When Sr4Au4As3P (space group Imm2) is calculated with DFT-r2SCAN (remark: doubtful: it includes the strain energy of another functional's geometry), the SrAuP–SrAuAs mixing energy (Cmc21 endmembers as reference) is 0.973 meV/atom.